compound & system & method & remark & result \\
\hline
pair of neutral N and I atoms in vacuum & lowest electronic state found, unrestricted calculation & scalar-relativistic r2SCAN & - & difference between the numbers of majority- and minority-spin electrons at 0.5 Å 2; difference between the numbers of majority- and minority-spin electrons at 0.6 Å 0.00; difference between the numbers of majority- and minority-spin electrons at 0.7 Å 0.00; difference between the numbers of majority- and minority-spin electrons at 0.8 Å 0.00; difference between the numbers of majority- and minority-spin electrons at 0.9 Å 2; difference between the numbers of majority- and minority-spin electrons at 1 Å 2 \\
an isolated pair of neutral Si and Os atoms & lowest electronic state found, spin-unrestricted & scalar-relativistic CCSD(T) & unlike r2SCAN's & difference between the numbers of majority- and minority-spin electrons at 0.6 Å 0.00 \\
an isolated pair of neutral In and La atoms & lowest electronic state found, spin-unrestricted & scalar-relativistic PBE0 & unlike r2SCAN's & difference between the numbers of majority- and minority-spin electrons at 0.6 Å 4 \\
an isolated pair of neutral Ba and Os atoms & lowest electronic state found, spin-unrestricted & scalar-relativistic r2SCAN & - & difference between the numbers of majority- and minority-spin electrons at 1 Å 0.00; difference between the numbers of majority- and minority-spin electrons at 1.1 Å 0.00; difference between the numbers of majority- and minority-spin electrons at 1.2 Å 0.00; difference between the numbers of majority- and minority-spin electrons at 1.3 Å 0.00; difference between the numbers of majority- and minority-spin electrons at 1.4 Å 0.00; difference between the numbers of majority- and minority-spin electrons at 1.5 Å 0.00 \\
pair of neutral Na and V atoms in vacuum & lowest electronic state found, unrestricted calculation & scalar-relativistic ωB97M-V & unlike r2SCAN's & difference between the numbers of majority- and minority-spin electrons at 0.9 Å 0.00 \\
pair of neutral C and Kr atoms in vacuum & lowest electronic state found, unrestricted calculation & scalar-relativistic ωB97M-V & unlike r2SCAN's & difference between the numbers of majority- and minority-spin electrons at 0.3 Å 0.00; difference between the numbers of majority- and minority-spin electrons at 0.4 Å 2; difference between the numbers of majority- and minority-spin electrons at 0.45 Å 0.00; difference between the numbers of majority- and minority-spin electrons at 0.5 Å 0.00 \\
pair of neutral Si and Ca atoms in vacuum & lowest electronic state found, unrestricted calculation & scalar-relativistic r2SCAN & - & difference between the numbers of majority- and minority-spin electrons at 1.6 Å 0.00; difference between the numbers of majority- and minority-spin electrons at 1.8 Å 0.00; difference between the numbers of majority- and minority-spin electrons at 2 Å 2 \\
an isolated pair of neutral B and Ar atoms & lowest electronic state found, spin-unrestricted & scalar-relativistic r2SCAN & - & difference between the numbers of majority- and minority-spin electrons at 0.7 Å 3; difference between the numbers of majority- and minority-spin electrons at 0.8 Å 1; difference between the numbers of majority- and minority-spin electrons at 0.9 Å 1; difference between the numbers of majority- and minority-spin electrons at 1 Å 1; difference between the numbers of majority- and minority-spin electrons at 1.1 Å 1; difference between the numbers of majority- and minority-spin electrons at 1.2 Å 1 \\
an isolated pair of neutral He and Fe atoms & lowest electronic state found, spin-unrestricted & scalar-relativistic CCSD(T) & unlike r2SCAN's & difference between the numbers of majority- and minority-spin electrons at 0.7 Å 2; difference between the numbers of majority- and minority-spin electrons at 1.3 Å 2 \\
pair of neutral Al and Ge atoms in vacuum & lowest electronic state found, unrestricted calculation & scalar-relativistic r2SCAN & - & difference between the numbers of majority- and minority-spin electrons at 1.1 Å 1; difference between the numbers of majority- and minority-spin electrons at 1.2 Å 1; difference between the numbers of majority- and minority-spin electrons at 1.3 Å 1; difference between the numbers of majority- and minority-spin electrons at 1.4 Å 1; difference between the numbers of majority- and minority-spin electrons at 1.5 Å 1; difference between the numbers of majority- and minority-spin electrons at 1.6 Å 1 \\
isolated neutral B–B diatomic system & lowest electronic state found, unrestricted calculation & scalar-relativistic ωB97M-V & unlike r2SCAN's & difference between the numbers of majority- and minority-spin electrons at 1 Å 0.00 \\
pair of neutral Ne and S atoms in vacuum & lowest electronic state found, unrestricted calculation & scalar-relativistic r2SCAN & spin-contaminated, so the true ground state's may differ & difference between the numbers of majority- and minority-spin electrons at 0.5 Å 0.00 \\
pair of neutral Cu and Xe atoms in vacuum & lowest electronic state found, unrestricted calculation & scalar-relativistic r2SCAN & - & difference between the numbers of majority- and minority-spin electrons at 2.2 Å 1; difference between the numbers of majority- and minority-spin electrons at 2.4 Å 1; difference between the numbers of majority- and minority-spin electrons at 2.6 Å 1 \\
pair of neutral He and Cd atoms in vacuum & lowest electronic state found, unrestricted calculation & scalar-relativistic Hartree-Fock & unlike r2SCAN's & difference between the numbers of majority- and minority-spin electrons at 0.35 Å 2; difference between the numbers of majority- and minority-spin electrons at 0.4 Å 2; difference between the numbers of majority- and minority-spin electrons at 0.45 Å 2; difference between the numbers of majority- and minority-spin electrons at 0.5 Å 2; difference between the numbers of majority- and minority-spin electrons at 0.6 Å 2; difference between the numbers of majority- and minority-spin electrons at 0.7 Å 2 \\
isolated neutral Zn atom & lowest-energy UKS solution found & scalar-relativistic r2SCAN & - & net number of unpaired spins 0.00; highest occupied orbital energy -6.22 eV \\
pair of neutral Br and Ir atoms in vacuum & lowest electronic state found, unrestricted calculation & scalar-relativistic r2SCAN & - & difference between the numbers of majority- and minority-spin electrons at 0.8 Å 0.00; difference between the numbers of majority- and minority-spin electrons at 0.9 Å 0.00; difference between the numbers of majority- and minority-spin electrons at 1 Å 2; difference between the numbers of majority- and minority-spin electrons at 1.1 Å 2; difference between the numbers of majority- and minority-spin electrons at 1.2 Å 2; difference between the numbers of majority- and minority-spin electrons at 1.3 Å 2 \\
pair of neutral Sb and Hf atoms in vacuum & lowest electronic state found, unrestricted calculation & scalar-relativistic Hartree-Fock & unlike r2SCAN's & difference between the numbers of majority- and minority-spin electrons at 0.4 Å 3; difference between the numbers of majority- and minority-spin electrons at 1.5 Å 3 \\
pair of neutral Mg and Ca atoms in vacuum & lowest electronic state found, unrestricted calculation & scalar-relativistic MP2 & unlike r2SCAN's & difference between the numbers of majority- and minority-spin electrons at 0.125 Å 0.00; difference between the numbers of majority- and minority-spin electrons at 0.15 Å 0.00; difference between the numbers of majority- and minority-spin electrons at 0.2 Å 2; difference between the numbers of majority- and minority-spin electrons at 0.8 Å 2; difference between the numbers of majority- and minority-spin electrons at 0.9 Å 2; difference between the numbers of majority- and minority-spin electrons at 1 Å 2 \\
pair of neutral B and Na atoms in vacuum & lowest electronic state found, unrestricted calculation & scalar-relativistic r2SCAN & - & difference between the numbers of majority- and minority-spin electrons at 0.6 Å 2; difference between the numbers of majority- and minority-spin electrons at 0.7 Å 2; difference between the numbers of majority- and minority-spin electrons at 0.8 Å 2; difference between the numbers of majority- and minority-spin electrons at 0.9 Å 2; difference between the numbers of majority- and minority-spin electrons at 1 Å 2; difference between the numbers of majority- and minority-spin electrons at 1.1 Å 2 \\
pair of neutral Na and S atoms in vacuum & lowest electronic state found, unrestricted calculation & scalar-relativistic ωB97M-V & unlike r2SCAN's & difference between the numbers of majority- and minority-spin electrons at 0.15 Å 1; difference between the numbers of majority- and minority-spin electrons at 0.25 Å 1 \\
pair of neutral Ge and Ba atoms in vacuum & lowest electronic state found, unrestricted calculation & scalar-relativistic r2SCAN & - & difference between the numbers of majority- and minority-spin electrons at 1.4 Å 0.00; difference between the numbers of majority- and minority-spin electrons at 1.5 Å 0.00; difference between the numbers of majority- and minority-spin electrons at 1.6 Å 0.00; difference between the numbers of majority- and minority-spin electrons at 1.8 Å 0.00; difference between the numbers of majority- and minority-spin electrons at 2 Å 0.00; difference between the numbers of majority- and minority-spin electrons at 2.2 Å 0.00 \\
pair of neutral Se and Br atoms in vacuum & lowest electronic state found, unrestricted calculation & scalar-relativistic ωB97M-V & unlike r2SCAN's & difference between the numbers of majority- and minority-spin electrons at 0.5 Å 1 \\
pair of neutral Ga and I atoms in vacuum & lowest electronic state found, unrestricted calculation & scalar-relativistic r2SCAN & - & difference between the numbers of majority- and minority-spin electrons at 0.8 Å 0.00; difference between the numbers of majority- and minority-spin electrons at 0.9 Å 0.00; difference between the numbers of majority- and minority-spin electrons at 1 Å 0.00; difference between the numbers of majority- and minority-spin electrons at 1.1 Å 0.00; difference between the numbers of majority- and minority-spin electrons at 1.2 Å 0.00; difference between the numbers of majority- and minority-spin electrons at 1.3 Å 0.00 \\
pair of neutral Ni and Ga atoms in vacuum & lowest electronic state found, unrestricted calculation & scalar-relativistic r2SCAN & - & difference between the numbers of majority- and minority-spin electrons at 1.3 Å 1; difference between the numbers of majority- and minority-spin electrons at 1.4 Å 1; difference between the numbers of majority- and minority-spin electrons at 1.5 Å 1; difference between the numbers of majority- and minority-spin electrons at 1.6 Å 1; difference between the numbers of majority- and minority-spin electrons at 1.8 Å 1; difference between the numbers of majority- and minority-spin electrons at 2 Å 1 \\